DFT results

## Chevrel-phase ThMo₆S₈
DFT-r2SCAN results
magnitude of the Mo quadrupole coupling constant: 1.67 MHz
Mo NQR frequency ν_NQR (highest line): 0.444 MHz

## HfZrCuZn (space group P4mm)
DFT-r2SCAN results
N(E_F): 0.71 per eV per atom

## LiTl₂VCl₅ (space group Cmc2₁, No. 36)
r2SCAN+U+rVV10 shifted to the HSE06 gap results
n_∞: 1.95
optical dielectric constant: 3.81
n(589 nm): 2.01
Δn(λ → ∞): 0.037
optical birefringence at 589 nm: 0.048
V_d: 23

## Ba₂MgGa₃Sn₄ (space group P-4m2, No. 115)
DFT-r2SCAN results
n(Ba 5p) per atom summed over filled states: 6.0
centroid of the occupied Ba 5p PDOS (E_F = 0): -14.40 eV
n(Ga 4s) per atom summed over filled states: 1.3
centroid of the occupied Ga 4s PDOS (E_F = 0): -6.53 eV
n(Ga 4p) per atom summed over filled states: 2.3
centroid of the occupied Ga 4p PDOS (E_F = 0): -3.67 eV

## Ba₂Pd₂GaAl (space group Ibam, No. 72)
r2SCAN+rVV10 results
ε_2 at 0.5 eV excluding the intraband (Drude) term: 58
ε_2 at 0.75 eV excluding the intraband (Drude) term: 34
ε_2 at 1 eV excluding the intraband (Drude) term: 23
ε_2 at 1.25 eV excluding the intraband (Drude) term: 19
ε_2 at 1.5 eV excluding the intraband (Drude) term: 19
ε_2 at 2 eV excluding the intraband (Drude) term: 14

## DyNiGa (space group Pnma)
DFT-r2SCAN results
remark: metallic, and in good metals electrons carry most of the heat
bulk modulus divided by modulus of rigidity: 3.65
v_l: 3.86 km s⁻¹
transverse sound velocity: 1.73 km s⁻¹
Debye velocity: 1.95 km s⁻¹
Debye characteristic temperature: 224 K
theoretical minimum κ_L: 0.60 W/m-K

## Fr₄PdSi₂O₇ (space group P-1, No. 2)
DFT-HSE06 results
calculated minimum direct band gap: 4.08 eV
calculated E_g (with SOC): 3.90 eV
calculated lowest direct energy gap with spin–orbit effects: 4.05 eV

## La₂Ni₁₂Si₇ (space group P-6, No. 174)
DFT-r2SCAN results
n(La 5d) per atom summed over filled states: 2.5
centroid of the occupied La 5d PDOS (E_F = 0): -3.13 eV
n(La 4f) per atom summed over filled states: 0.2
centroid of the occupied La 4f PDOS (E_F = 0): -2.16 eV
n(Ni 3d) per atom summed over filled states: 8.9
centroid of the occupied Ni 3d PDOS (E_F = 0): -2.28 eV

## Pd5CdP (space group P4/mmm)
DFT-r2SCAN results
formation energy per atom: -0.49 eV per atom

## Pd2PtZn8 (space group C2/m)
DFT-r2SCAN results
average Bader volume per Pd atom: 17.6 Å³
average Bader volume per Pt atom: 19.9 Å³
average Bader volume per Zn atom: 12.4 Å³

## Ca₂Rh₂Sn₃ (space group C2/m, No. 12)
DFT-r2SCAN results
Fermi-level DOS projected onto Ca 3d orbitals (per eV per Ca atom): 0.29
Fermi-level DOS projected onto Rh 4d orbitals (per eV per Rh atom): 0.52
Fermi-level DOS projected onto Sn 5s orbitals (per eV per Sn atom): 0.049
Fermi-level DOS projected onto Sn 5p orbitals (per eV per Sn atom): 0.36

## Sc₃Mg₂ (space group P4/mmm, No. 123)
DFT-r2SCAN results
n(Sc 3d) per atom summed over filled states: 2.0
centroid of the occupied Sc 3d PDOS (E_F = 0): -0.87 eV

## In₇Ga (space group Fm-3m, No. 225)
DFT-r2SCAN results
zz component of the Ga electric-field-gradient tensor in its principal axis system: 0.00 ×10²¹ V/m²

## Zn2NI (space group Pnma)
DFT-r2SCAN results
r2SCAN band gap before spin-orbit correction: 2.31 eV

## Sc₅Mg₄Zn (space group P4/mmm, No. 123)
DFT-r2SCAN results
zz component of the Zn electric-field-gradient tensor in its principal axis system: -0.78 ×10²¹ V/m²
asymmetry parameter of the electric field gradient at Zn: 0.00
magnitude of the Zn quadrupole coupling constant: 2.30 MHz
Zn NQR frequency ν_NQR (highest line): 0.689 MHz

## Sc4SbN3 (space group P63/mmc)
DFT-r2SCAN results
450 nm reflectance: 21 %
550 nm reflectance: 38 %
633 nm reflectance: 53 %
650 nm reflectance: 56 %

## CaPt₂InSi (space group P4/nmm, No. 129)
DFT-r2SCAN results
formation energy per atom: -0.96 eV per atom

## NiRhPt (space group Cmcm)
DFT-r2SCAN results
ε_2 at 0.5 eV excluding the intraband (Drude) term: 141
ε_2 at 0.75 eV excluding the intraband (Drude) term: 75
ε_2 at 1 eV excluding the intraband (Drude) term: 53
ε_2 at 1.25 eV excluding the intraband (Drude) term: 43
ε_2 at 1.5 eV excluding the intraband (Drude) term: 34
ε_2 at 2 eV excluding the intraband (Drude) term: 24

## As2Se2S (space group R3m)
r2SCAN+rVV10 results
rate of change of the band gap with pressure: -28.8 meV/GPa
calculated band gap volume deformation potential: 1.00 eV
modulus of hydrostatic compression: 34.8 GPa

## BaAu₂Zn₂ (space group I4/mmm, No. 139)
DFT-r2SCAN results
450 nm reflectance: 65 %
550 nm reflectance: 69 %
633 nm reflectance: 65 %
650 nm reflectance: 64 %

## Sr₂Pd₄AlSn₃ (space group P-4m2, No. 115)
DFT-r2SCAN results
average Bader volume per Sr atom: 19.3 Å³
average Bader volume per Pd atom: 25.3 Å³
average Bader volume per Al atom: 13.1 Å³
average Bader volume per Sn atom: 23.9 Å³

## SrFeOsO₆ (space group P312, No. 149)
r2SCAN+U results
N(E_F): 0.25 per eV per atom

## WRhIr (space group P2₁/m, No. 11), 193Ir Mössbauer parameters
DFT-r2SCAN results
Ir Mössbauer shift δ (w.r.t. Ir metal): 0.87 mm/s

## Bi2SnS4 (space group C2/m)
r2SCAN shifted to the HSE06 gap + spin-orbit coupling results
calculated blueshift of the absorption onset from the bandgap: 0.25 eV
direct-transition absorption onset at α = 10 × 10⁴ cm⁻¹: 1.09 eV
linear absorption coefficient (direct transitions, 589 nm): 38 per μm
ideal PCE at 0.5 μm absorber thickness (direct transitions only): 11.9 %